First-principles data

Within HSE06 ΔSCF on r²SCAN geometries, a phosphorus-on-oxygen substitution (P_O) in monoclinic IGZO (P2/m, monoclinic) (Ga and Zn ordered in rows, charge -1, on the O site with 1 Zn at 1.98 Å and 3 In at 2.15 to 2.17 Å, atom: Zn with 4 O at 2.00 to 2.10 Å and 1 P at 2.17 Å, 2.2 Å from the defect) (remark: such values missed their lab check, which had only other elements) is found to have a Zn 2p core-level shift (CLS) referenced to the ideal bulk crystal of -0.30 eV.